{"compound": "Sn2SeTe", "system": "2D sheet", "method": "rev-vdW-DF2", "remark": "doubtful", "conduction-band effective mass [m_0]": 0.11}
{"compound": "Sn2TiGeS4Se4", "space_group": "C2, monoclinic", "system": "constrained to the Sn2SiGeS4Se4 lattice", "method": "r2SCAN", "conduction-band effective mass [m_0]": 0.92}
{"compound": "ZrSi4C5", "space_group": "P3m1, trigonal", "method": "GFN1-xTB (tight binding)", "conduction-band effective mass [m_0]": 5.55}
{"compound": "In4GaP5", "space_group": "Imm2, orthorhombic", "system": "-3.6% strain along the [001] axis, no transverse cell relaxation", "method": "r2SCAN", "conduction-band effective mass [m_0]": 0.11}
{"compound": "Cu3NbSe2S2", "space_group": "Cmm2, orthorhombic", "method": "LDA", "remark": "doubtful", "conduction-band effective mass [m_0]": 1.09}
{"compound": "MgZn4O5", "space_group": "R3m, rhombohedral", "method": "LDA", "conduction-band effective mass [m_0]": 0.16}
{"compound": "HZO (HfZrO4)", "space_group": "Pmmn, orthorhombic", "method": "PBEsol", "conduction-band effective mass [m_0]": 0.89}
{"compound": "Al4SbAs3", "space_group": "P-43m", "method": "PBE+D3(BJ)", "conduction-band effective mass [m_0]": 0.13}